Simulation summary

## zinc iron gold selenide (ZnFeAuSe3) (P21)
r2SCAN+rVV10 results
net moment: 0.00 μB per atom

## CuCoB2O5 (P-1)
r2SCAN+U results
net moment: 0.00 μB per atom

## nickel gallium arsenide (Ni2GaAs) (Pmn21)
r2SCAN+rVV10 results
net moment: 0.00 μB per atom

## SiB10P10 (I41md)
r2SCAN results
net moment: 0.00 μB per atom